Computed values

Q: What does rev-vdW-DF2//r²SCAN+rVV10 give for the reaction Ru(chd)(CO)3 → C9H7O3Ru* + H* (by C-H scission; Ru(chd)(CO)3 = tricarbonyl(1,3-cyclohexadiene)ruthenium) at a full inhibitor layer of ethanol (bound by EtOH → C2H5O* + ½ H2; 5.7 per nm²) on clean Ru(0001) (1.57 nm² supercell) (remark: not checked against measurements; no path to this product was searched; the inhibitors move aside, over an unknown barrier)?
A: The reaction energy (from the separated reactants to the adsorbed products) is -1.28 eV.

Task: estimate the CCSD(T)//PBE0-D3(BJ) result for the gas-phase reaction BF3(CO) → BF3 + CO (remark: a ligand is only loosely held).
Answer: bond dissociation enthalpy at 298 K 6.8 kJ/mol

Q: What does ωB97M-V//ωB97X-D3(BJ) give for the gas-phase dissociative ionization e⁻ + Mo(CO)(PH3) → Mo(PH3) + CO⁺ + 2 e⁻ (remark: not checked against measurements; a ground state's spin is unsure; a species has a lower, rearranged form; the neutral has a lower form)?
A: The thermochemical threshold energy at 0 K is 15.39 eV.

Task: estimate the DD-RSH-CAM result for a La_{W} center in 2H-tungsten diselenide (remark: a charge may not be stable; this method missed its lab check).
Answer: lowest stable charge -3 e

Q: What does PBEsol + Boltzmann transport with a constant mean free path give for Al3 Cu2 (P-3m1) (at the r2SCAN equilibrium geometry) (remark: the same calculation in r2SCAN missed its lab check)?
A: The ordinary weak-field Hall coefficient at 295 K (negative if electron-like) (field along a) is 1.97 ×10⁻¹⁰ m³/C, the ordinary weak-field Hall coefficient at 295 K (negative if electron-like) (field along c) is 1.63 ×10⁻¹⁰ m³/C and the ordinary weak-field Hall coefficient at 295 K (negative if electron-like) (averaged over directions) is 1.86 ×10⁻¹⁰ m³/C.

Task: estimate the DD-PBE0 on HSE06 geometries result for a Ni_{Hf} center in monoclinic hafnia (P2_1/c) (charge +1, spin 1/2, about C1 symmetry, nucleus: Ni with 6 O at 1.84 to 2.06 Å, part of the defect, 1.95 Å from the atom with the most spin) (remark: transition-metal guests' couplings missed their lab check; a lower, rearranged state exists; the ground state is unsure; the orbital term is left out, and may be large).
Answer: axial ⁶¹Ni hyperfine coupling b (A∥ = a + 2b) -1.19 MHz

Task: estimate the DD-r²SCAN result for a vacancy of Si in beta-Si3N4 (P63/m) (net spin 2 μB at charge 0 and 1 μB at charge -1) (remark: from an extrapolated curve; such barriers missed their lab check, and real ones can be far lower).
Answer: classical capture barrier from the configuration-coordinate curves (hole capture at charge -1) 0.28 eV

Q: What does PBE0-D3(BJ)/SMD//B3LYP-D4 give for H3O⁺-assisted hydrolysis of Si(OSiH3)2(OH)–OSiH3 (a cluster mimicking SiO2) at the Si–O bond in water (microsolvated by 3 extra waters, 1 mol/L etchant, associative route) (remark: this method missed its lab check; the change with temperature is unreliable; probably too high, as the hydronium must stay beside the bond)?
A: The log10 of the Eyring rate per bond in s⁻¹ (80 °C, 1 mol/L of etchant) is -2.3 and the log10 of the Eyring rate per bond in s⁻¹ (160 °C, 1 mol/L of etchant) is -1.4.

Q: What does binary-encounter-Bethe (BEB) theory on Hartree-Fock orbitals with an ωB97M-V threshold give for gaseous ZnHF (name: fluorohydridozinc) (remark: not checked against measurements)?
A: The peak total electron-impact ionization cross section is 4.05 Å² and the electron energy at the peak of the ionization cross section is 108 eV.

Task: estimate the RPBE ΔSCF on r²SCAN+rVV10 geometries result for a surface Co atom (bonded to 9 Co, and to O and C of the adsorbate; 0.1 Å above the adsorbate-free surface's top heavy atom; one of 2 alike) beside the adsorbed product of the step Ru(dmbd)(CO)3 → Ru(dmbd)(CO)2* + CO* (dmbd = 2,3-dimethylbutadiene) on bare Co(0001) (coverage 1.19 per nm²) (remark: its lab check passed, but had no case like this; the product may have lower forms; about the mean of a spin-split line).
Answer: core-level Co 2p3/2 binding-energy shift (relative to the substrate's own line) -0.09 eV

Q: What does harmonic transition-state theory on r²SCAN+rVV10//rev-vdW-DF2 give for the step in which adsorbed CH3NCH2 and adsorbed O react to give adsorbed CH3NCH and adsorbed OH on W(110) (remark: the same calculation in rev-vdW-DF2 missed its lab check on barriers)?
A: The log10 of the forward rate constant in s⁻¹ (200 °C, per site at unit coverages) is -3.5, the log10 of the forward rate constant in s⁻¹ (300 °C, per site at unit coverages) is -0.6, the log10 of the forward rate constant in s⁻¹ (400 °C, per site at unit coverages) is 1.4 and the log10 of the backward rate constant in s⁻¹ (300 °C, per site at unit coverages) is 3.5.

Q: What does LAK give for B6 Ba1 Ni12 (R-3m) (at the r2SCAN equilibrium geometry)?
A: The ballistic conductance per area (across the (0001) plane) is 0.428 ×10¹⁵ S/m², the ballistic conductance per area (across the (10-10) plane) is 0.502 ×10¹⁵ S/m², the ballistic conductance per area (across the (11-20) plane) is 0.492 ×10¹⁵ S/m² and the ballistic conductance per area (across the (10-11) plane) is 0.456 ×10¹⁵ S/m².

Q: What does transition-state theory with Eckart tunneling on ωB97M-V//ωB97X-D3(BJ) give for the gas-phase protolysis Ni(CH2CHCH2)Cp + HCOOH → Ni(CH2CHCH2)(HCOO) + CpH (remark: this method missed its lab check on rates; part of the path wasn't followed, so the barrier may be higher)?
A: The log10 of the rate constant in cm³ molecule⁻¹ s⁻¹ (100 °C, high-pressure limit) is -23.1, the log10 of the rate constant in cm³ molecule⁻¹ s⁻¹ (200 °C, high-pressure limit) is -21.4, the log10 of the rate constant in cm³ molecule⁻¹ s⁻¹ (300 °C, high-pressure limit) is -20.3 and the log10 of the rate constant in cm³ molecule⁻¹ s⁻¹ (400 °C, high-pressure limit) is -19.4.

Q: What does LAK on r²SCAN geometries give for an In atom (neighbours O at 2.05, 2.07, 2.08, 2.15 and 2.44 Å; nearest metal Zn at 3.00 Å; 4.94 Å from the defect) at an O vacancy (charge +1; the missing O was bonded to 1 In, 1 Ga and 1 Zn; nearest metals Ga at 1.7 Å, Zn at 1.9 Å, In at 2.3 Å, Ga at 2.8 Å and Ga at 3.3 Å) in amorphous InGaZnO4 of low density (5.53 g/cm³) (remark: not checked against measurements; a learned potential made the glass; the isotropic part lacks core polarization; this form is never the stable one in HSE06)?
A: The isotropic ¹¹⁵In hyperfine coupling is 73.2 MHz, the principal ¹¹⁵In hyperfine value (smallest in size) is 68.2 MHz, the principal ¹¹⁵In hyperfine value (middle in size) is 68.7 MHz and the principal ¹¹⁵In hyperfine value (largest in size) is 82.7 MHz.

Q: What does transition-state theory on HSE06-D3(BJ)//r²SCAN+rVV10 give for the reaction [C4H11O3Si]* + Ru(tmm)(CO)3 → [C4H11O3Si]Ru(tmm)(CO)2* + CO (Ru(tmm)(CO)3 = tricarbonyl(trimethylenemethane)ruthenium) at a full inhibitor layer of butyltrihydroxysilane (bound by Si(nBu)(OH)3 → SiC4H11O3* + H*; 2.8 per nm²) on methylated a-SiO2 (SiOCH model) with 2.8 Si-CH3 and 1.4 OH per nm² (surface cell area 1.45 nm², p = 10 Pa) (remark: not checked against measurements; an unconfirmed saddle; one patch of a glass that a learned potential made; the slab may have a lower form; with estimated vibrations)?
A: The Arrhenius activation energy of the reaction from the adsorbed state (250 °C) is 1.91 eV, the log10 of the rate constant of the reaction from the adsorbed state in s⁻¹ (250 °C) is -5.3, the log10 of the reverse rate constant in s⁻¹ (250 °C) is 7.5 and the log10 of the reaction probability per collision (250 °C) is -18.3.

Q: What does rev-vdW-DF2 give for the reaction W(CH3)6(g) + 8/3 Si3H8(g) → WSi2(s) + 6 SiH3CH3(g) + 5/3 H2(g) (remark: this method missed its lab check, putting depositions too far uphill)?
A: The electronic reaction energy is -7.55 eV, the reaction free energy with each gas at 1 bar (200 °C) is -9.69 eV, the reaction free energy with each gas at 1 bar (300 °C) is -10.11 eV and the reaction free energy with each gas at 1 bar (400 °C) is -10.53 eV.

Task: estimate the PBEsol result for non-polar orthorhombic (Pbcn) HfO2 with Zr on 25% of the cation sites, with the dopants filling adjacent cation planes in turn, normal to the polar phase's b axis (Hf24Zr8O64 cell at its equilibrium lattice parameters).
Answer: shortest edge of the pseudocubic cell 4.924 Å, middle edge of the pseudocubic cell 5.200 Å and longest edge of the pseudocubic cell 5.708 Å

Q: What does r²SCAN+rVV10//rev-vdW-DF2 give for Ti(CH3C(CH2)CH3)CpCl2 adsorbed on Al-terminated Al3Ti(110) (remark: the same calculation in rev-vdW-DF2 missed its lab check; some starts fell apart, so it may be short-lived)?
A: The formation energy (against Ti(s), CH4(g), HCl(g) and H2(g)) is 5.33 eV.

Q: What does PBEsol (partly with r²SCAN force constants) + T-matrix and Boltzmann transport give for a Cd_{Si} center in 3C-silicon carbide ([defect] = 1×10²⁰ cm⁻³, q = -2, ignoring scattering from mobile carriers) (remark: the same calculation in r2SCAN missed its lab check on dopants that give free carriers; the defect's scattering is probably a little low; from a small supercell, whose images affect the defect strongly)?
A: The mean phonon-defect scattering rate (2 THz) is 1.4 ns⁻¹, the mean phonon-defect scattering rate (3 THz) is 27 ns⁻¹, the mean phonon-defect scattering rate (4 THz) is 690 ns⁻¹, the mean phonon-defect scattering rate (6 THz) is 59 ns⁻¹, the mean phonon-defect scattering rate (8 THz) is 82 ns⁻¹ and the mean phonon-defect scattering rate (12 THz) is 99 ns⁻¹.

Q: What does ωB97X-D3(BJ) give for the first-order saddle point on the gas-phase ligand-exchange pathway from CrO2Cl2 + BH3 to CrH(O)2Cl + BH2Cl (S = 0 pathway, step 2 of 2)?
A: The magnitude of the imaginary frequency is 110 cm-1, the Cr-B distance (additional bond between the two reactants) is 2.30 Å, the Cr-B Mayer bond order (additional bond between the two reactants) is 0.36 and the total Hirshfeld charge on the first reactant's atoms is 0.10 e.

Q: What does DD-r²SCAN give for a nearest-neighbor Si_{Zr}–v_{O} pair in m-zirconium dioxide (most favourable atomic arrangement for each defect charge) (remark: not checked against measurements)?
A: The lowest principal value of the elastic dipole (positive if it expands the crystal) (charge 0) is 0.3 eV, the middle principal value of the elastic dipole (positive if it expands the crystal) (charge 0) is 2.4 eV and the highest principal value of the elastic dipole (positive if it expands the crystal) (charge 0) is 7.4 eV.

Q: What does LDA give for Mg/O co-substituted zinc-blende GaN with cation-site Mg and anion-site O fractions of 4.17% and 4.17% respectively (stress-free, Ga46Mg2N46O2 SQS supercell, one configuration) (remark: not checked against measurements)?
A: The lattice constant a is 4.463 Å.

Q: What does r²SCAN-D4//ωB97X-D3(BJ) give for the gas-phase silylation WF6 + SiHCl3 → W(SiCl3)F5 + HF (remark: not checked against measurements)?
A: The activation enthalpy at 298 K (from separated reactants, singlet path) is 214.9 kJ/mol.

Q: What does r²SCAN give for 3C-SiC (F-43m) with N on 3.7% of the Si sites (1.8×10²¹ cm⁻³) (periodic array of neutral dopants, at the undoped r2SCAN lattice, site symmetry 3m, no spin-orbit coupling) (remark: not checked against measurements)?
A: The magnetic moment per dopant is 1 μB, the magnetic moment on N is 0.22 μB and the magnetic moment on N's neighbors is 0.29 μB.